First-principles data

At the DFT-PBEsol level, Si at a Ru site of the [-111] Σ7 (321) symmetric tilt grain boundary in RuAl with the CsCl structure (one solute atom per 1.00 nm²) (remark: not checked against measurements) shows a lowest segregation energy, referenced to a substitutional site in bulk RuAl (negative values favour segregation) of -1.16 eV.